First-principles data

orthorhombic SnCl₃Br [Pmn2₁, No. 31], at 1.5 GPa by LDA -> volume 26.3 Å³ per atom
trigonal Sn₂Ge₇Si₃ [P3m1, No. 156] by GFN1-xTB (tight binding) -> volume 24.8 Å³ per atom
γ-TiAl [P4/mmm], -1% uniaxial strain along [001] by optB88-vdW -> volume 16.3 Å³ per atom
orthorhombic Ag₄Al₃ [Immm, No. 71], -1% biaxial strain in the (001) plane by r2SCAN -> volume 16.2 Å³ per atom